Q: What does r2SCAN meta-GGA give for BaSrCuAsO (Pm, #6)?
A: The effective mass of electrons is 0.99 mₑ.

Q: What does HSE06+D3(BJ) give for Hf2Zr2SnS10 (C2/m)?
A: The effective mass of electrons is 0.61 mₑ.

Q: What does HISS give for a 2D form of Sc$_2$O$_2$ClBr (Pmm2, #25) (layer count 2)?
A: The effective mass of electrons is 1.17 mₑ.

Task: estimate the optB88-vdW result for AgAuCl$_4$ (C2/c, #15).
Answer: effective mass of electrons 1.20 mₑ

Q: What does r2SCAN+rVV10 give for MoTe$_2$ (P$\bar{6}$m2, #187) (remark: doubtful)?
A: The effective mass of electrons is 0.55 mₑ.

Task: estimate the DFT (PBEsol) result for MgCd$_2$ZnTe$_3$S (Cm, #8).
Answer: effective mass of electrons 0.10 mₑ

Task: estimate the DFT (PBEsol) result for Gd3YSc4O12 (Pm) (remark: doubtful).
Answer: effective mass of electrons 4.37 mₑ

Task: estimate the EV93 result for Cd$_3$Hg$_2$STe$_4$ (R3m, #160).
Answer: effective mass of electrons 0.05 mₑ